BaAgF6 (space group P-1) by DFT-r2SCAN → average Ag Bader charge 1.79 e, average Ba Bader charge 1.78 e, average F Bader charge -0.59 e
Ga₃Pt₄MnLa₂ (space group P4̄m2) by DFT-r2SCAN → average La Bader charge 1.65 e, average Mn Bader charge 0.76 e, average Pt Bader charge -1.29 e, average Ga Bader charge 0.38 e